Calculated properties

PBEsol+DMFT predicts that CsCl-type CoSi has a largest lasting moment of a d shell in the paramagnet of 0.262 μB and a largest instantaneous moment of a d shell of 1.315 μB.

HSE06 predicts that a substitutional vanadium impurity at the Sc site in Sc2C (P-3m1) (sublattice concentration 1/18) has a density of states within about 0.4 eV of the Fermi level of 0.629 states/eV per atom.

HSEsol predicts that the Co2ZnAl3(110) surface (P4/mmm) (8.1 Å thick film) has a density of states within about 0.2 eV of the Fermi level of 0.206 states/eV per atom, a spin polarisation near the Fermi level of -23.77 % and a largest spin moment on one atom of 1.623 μB.

r²SCAN gives In2CS (R-3m) a volume of 17 Å³ per atom.

LDA gives Rb2CaBr4 (C2/m) (remark: without LO-TO splitting) a highest zone-center phonon of 221 cm⁻¹.

DD-r2SCANH gives a substitutional P impurity at the O site (PO) (site 1 of 2) in Ca3MoO6 (R-3) (sublattice concentration 1/24) a calculated widest gap near the Fermi level of 2.771 eV, a calculated gap between filled and empty levels of 2.771 eV, a net spin moment of the cell of 1 μB and a largest spin moment on one atom of 0.525 μB.

r²SCAN gives PtNiCu6 (C2/m) a calculated band gap of 0.0 eV.

PBEsol predicts that a neutral C-on-N antisite (CN) (site 2 of 2) in Hf7TiC6N2 (Cm) (relative to the pure elements, supercell of 32 atoms) has a formation energy of 2.0 eV.

HSE06 gives a substitutional Mn impurity at the Sb site (MnSb) in LaYSbTe (R3m) (sublattice concentration 1/7) (remark: doubtful: it includes the strain energy of another functional's geometry) a substitution energy of 6.5 eV.

M06-SX gives Hf3ZrO8 (I-42m) a calculated band gap of 6.8 eV.

PBEsol+D3(BJ) predicts that Sn3S2Se4 (P-3m1) has a calculated widest gap near the Fermi level of 0.630 eV and a calculated gap between filled and empty levels of 0.630 eV.

PET-MAD-S 1.6 (machine-learned potential) gives Pt5Ge (C2/m) a lowest optical phonon at the zone centre (negative if imaginary) of 45.85 cm⁻¹.

r²SCAN gives RuRh4Al5 (P4/mmm) a lattice constant a of 2.981 Å, a lattice constant c of 14.86 Å, a density of 8.146 g/cm³, a mean distance to the nearest neighbour of 2.557 Å and a shortest distance between two atoms of 2.542 Å.

PBEsol+DMFT gives CoSI (C2/m) a calculated band gap of 0.2 eV.

PBEsol gives a neutral Ta monovacancy (VTa) (14-fold site) in Ta4Cr3 (P6/mmm) (28-atom supercell, Cr-rich conditions) a formation energy of 3.2 eV.

rMS-RPBEl predicts that the GaI2(100) surface (C2) (8.2 Å thick film) has a calculated smallest direct gap of 2.928 eV.

PBEsol+DMFT predicts that 1T-NbS2 (P-3m1) has a largest lasting moment of a d shell in the paramagnet of 0.140 μB and a largest instantaneous moment of a d shell of 1.676 μB.

WC gives a neutral Li interstitial (Li_i) in In2GaP2As (I-4m2) (relative to the pure elements, supercell of 30 atoms) (remark: doubtful: it includes the strain energy of another functional's geometry) a formation energy of 0.0 eV.

r²SCAN predicts that Nb2CuSn (P4/mmm) has a lattice constant a of 3.957 Å and a lattice constant c of 4.384 Å.

HSE06 predicts that the body-centered cubic Ta(001) surface (11.5 Å thick film) has a density of states within about 0.2 eV of the Fermi level of 0.721 states/eV per atom.

HSE12 gives the Y4ScCu5(110) surface (P4/mmm) (4.8 Å thick film) (remark: doubtful) a density of states within about 0.2 eV of the Fermi level of 0.475 states/eV per atom.

LDA gives a two-dimensional crystal of TaPtSe5 (Cmcm) (2 layers thick) a density of states within about 0.2 eV of the Fermi level of 0.247 states/eV per atom.

r2SCAN+SOC gives neutral interstitial Sn (Sn_i) in Sn3Si4 (C2/m) (42-atom supercell, Si-rich conditions) (remark: doubtful: it includes the strain energy of another functional's geometry) a formation energy of 3.1 eV.

SevenNet-l3i5 (machine-learned potential) predicts that Mg3CdSn2O8 (Pm) has a bulk modulus of 117 GPa.